We ran r2SCAN-D4/SMD//B3LYP-D4 on the aqueous cleavage of the B-O bond of B(OH)2-OSi(OH)3 (a cluster model of borosilicate glass) by HF with HCl (associative mechanism, not the lowest pathway located, 3 additional explicit waters, preformed etchant complex at 1 mol/L) (remark: this method missed its lab check) and found that its ΔG‡ at 25 °C (maximum rise in G from the reactants or any prior minimum) is 40.8 kJ mol⁻¹.
When the aqueous cleavage of the Si-O bond of Si(OH)2-O in the ring Si(OH)2O(Si(OH)2O)2 (a cluster model of strained SiO2) by HF with H3O⁺ (3 extra explicit H2O, [preassociated etchant] = 1 M, associative mechanism) is calculated with ωB97M-V/SMD//B3LYP-D4 (remark: this method missed its lab check), the ΔG‡ at 25 °C (maximum rise in G from the reactants or any prior minimum) is 49.1 kJ mol⁻¹ and the log10 of the per-bond transition state theory rate in s⁻¹ at 25 °C with 1 M preformed etchant complex is 4.2.
We ran r2SCAN-D4/SMD//B3LYP-D4 on NH3 attack on a Si(OH)2F-OSi(OH)3 cluster representing SiO2 with Si–O bond rupture in aqueous medium (3 additional explicit H₂O, etchant at 1 mol L⁻¹, alternative pathway (associative) rather than the lowest found) (remark: this method missed its lab check) and found that its ΔG‡ at 25 °C (maximum rise in G from the reactants or any prior minimum) is 99.5 kJ mol⁻¹.
When the aqueous cleavage of the Si-N bond of Si(OH)3-N(SiH3)2 (a cluster model of silicon nitride) by water (3 further explicit waters, in pure water, associative path) is calculated with ωB97M-V/C-PCM//B3LYP-D4 (remark: this method missed its lab check; ωB97M-V's Si-N barriers are far below those from measured etch rates), the ΔG‡ at 25 °C (maximum rise in G from the reactants or any prior minimum) is 107.3 kJ mol⁻¹ and the base-10 logarithm of the per-bond Eyring rate (s⁻¹) in neat water at 25 °C is -6.0.
We ran r2SCAN-D4/SMD//B3LYP-D4 on the aqueous cleavage of the Si-N bond of Si(NH2)F2-NH2 (a cluster model of silicon nitride) by HF2⁻ (3 further explicit waters, etchant at 1 mol/L, associative path) (remark: this method missed its lab check; ωB97M-V's Si-N barriers are far below those from measured etch rates) and found that its ΔG‡ at 25 °C (maximum rise in G from the reactants or any prior minimum) is 40.3 kJ mol⁻¹ and its log10 of the Eyring rate constant per bond (s⁻¹) at 25 °C and 1 M etchant is 5.7.
When Si–Si acid hydrolysis of Si(OH)3-SiH3 (silicon cluster model, aqueous, with H3O⁺) (with 3 extra explicit water molecules and 1 M etchant, via an associative route) is calculated with ωB97M-V/SMD//B3LYP-D4 (remark: this method missed its lab check; probably too high, as the hydronium must stay beside the bond), the ΔG‡ at 25 °C (maximum rise in G from the reactants or any prior minimum) is 139.3 kJ mol⁻¹, the log10 of the Eyring rate constant per bond (s⁻¹) at 25 °C and 1 M etchant is -11.6 and the Eyring log(k_2/M⁻¹ s⁻¹) per bond at 25 °C and infinite dilution is -11.6.
We ran r2SCAN-D4/SMD//B3LYP-D4 on the aqueous oxidation of the Si-H bond of SiH(SiH3)2-H (a cluster model of silicon) by H2O2 with F⁻ (3 further explicit waters, etchant at 1 mol/L, its parts already together, an alternative to the lowest path found, multistep oxidation) (remark: this method missed its lab check) and found that its ΔG‡ at 25 °C (maximum rise in G from the reactants or any prior minimum) is 82.6 kJ mol⁻¹.
When Si–N bond cleavage in the silicon nitride cluster model Si(NH2)2(OH)-NHSiH3 by two HF molecules in aqueous solution (associative mechanism, not the lowest pathway located, 3 additional explicit waters, preformed etchant complex at 1 mol/L) is calculated with PBE0-D3(BJ)/SMD//B3LYP-D4 (remark: this method missed its lab check; ωB97M-V's Si-N barriers are far below those from measured etch rates), the ΔG‡ at 25 °C (maximum rise in G from the reactants or any prior minimum) is 54.2 kJ mol⁻¹.
When the aqueous oxidation of the Si-Si bond of SiH(OSiH3)(SiH3)-SiH3 (a cluster model of silicon's native oxide) by H2O2 (extra explicit H2O: 3, etchant: 1 mol/L, reaction type: multistep oxidation) is calculated with ωB97M-V/C-PCM//B3LYP-D4 (remark: this method missed its lab check), the ΔG‡ at 25 °C (maximum rise in G from the reactants or any prior minimum) is 100.9 kJ mol⁻¹ and the log10 of the Eyring rate constant per bond (s⁻¹) at 25 °C and 1 M etchant is -4.9.
When the aqueous cleavage of the Si-C bond of Si(OH)3-CH3 (a cluster model of a low-k organosilicate) by OH⁻ (3 further explicit waters, etchant at 1 mol/L, associative path) is calculated with r2SCAN-D4/SMD//B3LYP-D4 (remark: this method missed its lab check), the ΔG‡ at 25 °C (maximum rise in G from the reactants or any prior minimum) is 128.5 kJ mol⁻¹ and the log10 of the Eyring rate constant per bond (s⁻¹) at 25 °C and 1 M etchant is -9.7.
When H3PO4 attack on a Si(NH2)3-NHSi(CH3)3 cluster representing SiCN with Si–N bond rupture in aqueous medium (with 3 extra explicit water molecules and 1 M etchant, via an associative route) is calculated with PBE0-D3(BJ)/SMD//B3LYP-D4 (remark: this method missed its lab check; probably overstates the barrier, as another protonated group would leave first; ωB97M-V's Si-N barriers are far below those from measured etch rates), the ΔG‡ at 25 °C (maximum rise in G from the reactants or any prior minimum) is 48.8 kJ mol⁻¹ and the log10 of the Eyring rate constant per bond (s⁻¹) at 25 °C and 1 M etchant is 4.2.
When the aqueous cleavage of the Si-O bond of Si(OPO(OH)2)(OSiH3)2-OSiH3 (a cluster model of SiO2) by water (helped by H3PO4) (3 additional explicit H₂O, etchant at 1 mol L⁻¹, alternative pathway (associative) rather than the lowest found) is calculated with ωB97M-V/C-PCM//B3LYP-D4 (remark: this method missed its lab check), the ΔG‡ at 25 °C (maximum rise in G from the reactants or any prior minimum) is 47.0 kJ mol⁻¹.
When the aqueous cleavage of the Si-H bond of Si(SiH3)(NH2)(OH)-H (a cluster model of silicon with nitrogen) by F⁻ (with 3 extra explicit water molecules and 1 M etchant, via an associative route) is calculated with ωB97M-V/SMD//B3LYP-D4 (remark: this method missed its lab check), the ΔG‡ at 25 °C (maximum rise in G from the reactants or any prior minimum) is 68.7 kJ mol⁻¹, the log10 of the Eyring rate constant per bond (s⁻¹) at 25 °C and 1 M etchant is 0.8 and the Eyring log(k_2/M⁻¹ s⁻¹) per bond at 25 °C and infinite dilution is 0.8.
When the SiH2(SiH3)–Br + HF reaction in water (Si–Br cleavage, cluster model of Si following a halogen etch) (with 3 extra explicit water molecules and 1 M etchant, via an associative route) is calculated with DLPNO-CCSD(T)/CBS//B3LYP-D4 plus ωB97M-V/SMD solvation (remark: this method missed its lab check; rough, as its top isn't a saddle), the ΔG‡ at 25 °C (maximum rise in G from the reactants or any prior minimum) is 39.1 kJ mol⁻¹ and the log10 of the Eyring rate constant per bond (s⁻¹) at 25 °C and 1 M etchant is 5.9.
We ran PBE0-D3(BJ)/SMD//B3LYP-D4 on the H2O2-induced oxidation in water of the Ga–As linkage in a GaCl2(H2O)–AsH2 cluster representing GaAs (extra explicit H2O: 3, etchant: 1 mol/L, reaction type: multistep oxidation) (remark: this method missed its lab check; B3LYP-D4 and ωB97M-V disagree, so the saddle may be misplaced; the metal has fewer neighbors than in many solids, so may react far more easily than its film; the metal may hold too few waters; ωB97M-V's barriers on metals are below measured ones) and found that its ΔG‡ at 25 °C (maximum rise in G from the reactants or any prior minimum) is 76.1 kJ mol⁻¹ and its log10 of the Eyring rate constant per bond (s⁻¹) at 25 °C and 1 M etchant is -0.5.
We ran ωB97M-V/C-PCM//B3LYP-D4 on the wet chemical oxidation of the Si-Si bond of SiH2(OH)-SiH2F (Si cluster model) with aqueous H2O2 (extra explicit H2O: 3, etchant: 1 mol/L, reaction type: multistep oxidation) (remark: this method missed its lab check) and found that its ΔG‡ at 25 °C (maximum rise in G from the reactants or any prior minimum) is 72.1 kJ mol⁻¹ and its log10 of the Eyring rate constant per bond (s⁻¹) at 25 °C and 1 M etchant is 0.2.
When the aqueous cleavage of the In-N bond of In(OH)2(H2O)-NHIn(OH)2(H2O) (a cluster model of InN) by HF with H3O⁺ (3 further explicit waters, etchant at 1 mol/L, its parts already together, a path on which the metal first binds the new group) is calculated with LC-ωPBE-D3(BJ)/SMD//B3LYP-D4 (remark: this method missed its lab check; the metal has fewer neighbors than in many solids, so may react far more easily than its film; the metal may hold too few waters; ωB97M-V's barriers on metals are below measured ones; forms with a further bridge, which can be much lower, were left out), the ΔG‡ at 25 °C (maximum rise in G from the reactants or any prior minimum) is 69.7 kJ mol⁻¹ and the log10 of the per-bond transition state theory rate in s⁻¹ at 25 °C with 1 M preformed etchant complex is 0.6.
We ran LC-ωPBE-D3(BJ)/SMD//B3LYP-D4 on the aqueous cleavage of the Si-O bond of Si(OH)3-OH by HCl (3 further explicit waters, etchant at 1 mol/L, its parts already together, associative path) (remark: this method missed its lab check) and found that its ΔG‡ at 25 °C (maximum rise in G from the reactants or any prior minimum) is 76.2 kJ mol⁻¹ and its log10 of the per-bond transition state theory rate in s⁻¹ at 25 °C with 1 M preformed etchant complex is -0.6.
We ran ωB97M-V/SMD//B3LYP-D4 on the aqueous cleavage of the Ge-S bond of GeH2(OH)-SGeH3 (a cluster model of GeS2) by HCl (3 further explicit waters, etchant at 1 mol/L, its parts already together, direct path with no adduct) (remark: this method missed its lab check) and found that its ΔG‡ at 25 °C (maximum rise in G from the reactants or any prior minimum) is 61.3 kJ mol⁻¹ and its log10 of the per-bond transition state theory rate in s⁻¹ at 25 °C with 1 M preformed etchant complex is 2.1.
When the H2SO4-aided reaction of Si(NH2)2(OH)-NHSiH3 (SiN cluster model) with liquid water to break the Si-N bond (3 extra explicit H2O, [preassociated etchant] = 1 M, associative mechanism) is calculated with ωB97M-V/C-PCM//B3LYP-D4 (remark: this method missed its lab check; probably overstates the barrier, as another protonated group would leave first; ωB97M-V's Si-N barriers are far below those from measured etch rates), the ΔG‡ at 25 °C (maximum rise in G from the reactants or any prior minimum) is 45.2 kJ mol⁻¹ and the log10 of the per-bond transition state theory rate in s⁻¹ at 25 °C with 1 M preformed etchant complex is 4.9.
We ran ωB97M-V/SMD//B3LYP-D4 on HF2⁻-induced splitting of SiF3-SnH3 (SiGeSn model cluster) at its Si–Sn bond under aqueous conditions (3 additional explicit H₂O, etchant at 1 mol L⁻¹, alternative pathway (associative) rather than the lowest found) (remark: this method missed its lab check; rough, as a constrained structure stands in for a saddle) and found that its ΔG‡ at 25 °C (maximum rise in G from the reactants or any prior minimum) is 24.8 kJ mol⁻¹.
We ran PBE0-D3(BJ)/SMD//B3LYP-D4 on aqueous-phase Si–O bond scission by HF + H3O⁺ in the SiO2 model cluster Si(OH)3-OSiH3 (associative mechanism, not the lowest pathway located, 3 additional explicit waters, preformed etchant complex at 1 mol/L) (remark: this method missed its lab check) and found that its ΔG‡ at 25 °C (maximum rise in G from the reactants or any prior minimum) is 67.8 kJ mol⁻¹.
We ran ωB97M-V/C-PCM//B3LYP-D4 on the aqueous-phase oxidation of SiH(SiH3)2-GeH3 (a cluster representing SiGe) at the Si-Ge bond by the HO2⁻ ion (extra explicit H2O: 3, etchant: 1 mol/L, reaction type: multistep oxidation) (remark: this method missed its lab check; ωB97M-V's barriers for Ge and SiGe are far above those from measured etch rates) and found that its ΔG‡ at 25 °C (maximum rise in G from the reactants or any prior minimum) is 41.2 kJ mol⁻¹ and its log10 of the Eyring rate constant per bond (s⁻¹) at 25 °C and 1 M etchant is 5.6.
We ran r2SCAN-D4/SMD//B3LYP-D4 on Si–O bond cleavage in Si(OH)3-OSiH3 (a cluster model of SiO2) by F⁻ in aqueous solution (no further explicit waters, etchant at 1 mol/L, associative path) (remark: this method missed its lab check; with so few waters the separated reactants lie too high, so the etchant seems too reactive) and found that its ΔG‡ at 25 °C (maximum rise in G from the reactants or any prior minimum) is 38.5 kJ mol⁻¹ and its log10 of the Eyring rate constant per bond (s⁻¹) at 25 °C and 1 M etchant is 6.1.
When the splitting of the silicon model compound Si(OH)3-SiH3 at the Si-Si bond by HF in water (1 further explicit water, etchant at 1 mol/L, associative path) is calculated with ωB97M-V/C-PCM//B3LYP-D4 (remark: this method missed its lab check), the ΔG‡ at 25 °C (maximum rise in G from the reactants or any prior minimum) is 110.2 kJ mol⁻¹ and the log10 of the Eyring rate constant per bond (s⁻¹) at 25 °C and 1 M etchant is -6.5.
We ran ωB97M-V/C-PCM//B3LYP-D4 on the splitting of the silicon–hydrogen bond of Si(GeH3)(SiH3)2–H (a cluster mimicking SiGe) by the OH⁻ anion in water (3 additional explicit H₂O, etchant at 1 mol L⁻¹, alternative pathway (associative) rather than the lowest found) (remark: this method missed its lab check) and found that its ΔG‡ at 25 °C (maximum rise in G from the reactants or any prior minimum) is 73.5 kJ mol⁻¹.
When Al–N bond cleavage in Al(OH)2(H2O)-NHAl(OH)2(H2O) (a cluster model of AlN) by Cl⁻ in aqueous solution (extra explicit waters: 3, etchant: 1 M, path: new group binds to the metal first) is calculated with r2SCAN-D4/SMD//B3LYP-D4 (remark: this method missed its lab check; the metal has fewer neighbors than in many solids, so may react far more easily than its film; the metal may hold too few waters; ωB97M-V's barriers on metals are below measured ones; forms with a further bridge, which can be much lower, were left out), the ΔG‡ at 25 °C (maximum rise in G from the reactants or any prior minimum) is 55.4 kJ mol⁻¹ and the log10 of the Eyring rate constant per bond (s⁻¹) at 25 °C and 1 M etchant is 3.1.
When aqueous-phase Si–N bond breaking by H3PO4 in silicon nitride modeled by the Si(NH2)F2-NHSiH3 cluster (with 3 extra explicit water molecules and 1 M etchant, via an associative route) is calculated with ωB97M-V/C-PCM//B3LYP-D4 (remark: this method missed its lab check; probably overstates the barrier, as another protonated group would leave first; ωB97M-V's Si-N barriers are far below those from measured etch rates), the ΔG‡ at 25 °C (maximum rise in G from the reactants or any prior minimum) is 47.8 kJ mol⁻¹ and the log10 of the Eyring rate constant per bond (s⁻¹) at 25 °C and 1 M etchant is 4.4.
We ran r2SCAN-D4/SMD//B3LYP-D4 on silicon nitride Si-N hydrolysis (aqueous, H2PO4⁻-assisted, cluster model Si(OH)3-N(SiH3)2) (with 3 extra explicit water molecules and 1 M etchant, via an associative route) (remark: this method missed its lab check; ωB97M-V's Si-N barriers are far below those from measured etch rates) and found that its ΔG‡ at 25 °C (maximum rise in G from the reactants or any prior minimum) is 78.9 kJ mol⁻¹ and its log10 of the Eyring rate constant per bond (s⁻¹) at 25 °C and 1 M etchant is -1.0.
When H3PO4-induced Ge–O bond rupture in the germanium model cluster GeH2(GeH3)–OH in aqueous media (with 3 extra explicit water molecules and 1 M etchant, via an associative route) is calculated with LC-ωPBE-D3(BJ)/SMD//B3LYP-D4 (remark: this method missed its lab check), the ΔG‡ at 25 °C (maximum rise in G from the reactants or any prior minimum) is 45.9 kJ mol⁻¹ and the log10 of the Eyring rate constant per bond (s⁻¹) at 25 °C and 1 M etchant is 4.8.
When the aqueous cleavage of the B-N bond of B(OH)2-NHB(NH2)2 (a cluster model of boron nitride) by F⁻ (with 3 extra explicit water molecules and 1 M etchant, via an associative route) is calculated with ωB97M-V/SMD//B3LYP-D4 (remark: this method missed its lab check), the ΔG‡ at 25 °C (maximum rise in G from the reactants or any prior minimum) is 73.2 kJ mol⁻¹, the log10 of the Eyring rate constant per bond (s⁻¹) at 25 °C and 1 M etchant is 0.0 and the Eyring log(k_2/M⁻¹ s⁻¹) per bond at 25 °C and infinite dilution is 0.0.
We ran LC-ωPBE-D3(BJ)/SMD//B3LYP-D4 on the aqueous cleavage of the Si-C bond of Si(OH)3-CH=CH2 (a cluster model of a low-k film, as made or after a plasma) by HF2⁻ (with 3 extra explicit water molecules and 1 M etchant, via an associative route) (remark: this method missed its lab check) and found that its ΔG‡ at 25 °C (maximum rise in G from the reactants or any prior minimum) is 129.7 kJ mol⁻¹ and its log10 of the Eyring rate constant per bond (s⁻¹) at 25 °C and 1 M etchant is -9.9.